Crystal; Space group; Functional; Result
ordered Mg0.5Zn0.5Se; P3m1; PW91; m_e* 0.13 m_e
NaAg2Sb; Fm-3m; SevenNet-l3i5 (machine-learned potential); min. optical phonon freq. at Γ (imag. as negative) 35.49 1/cm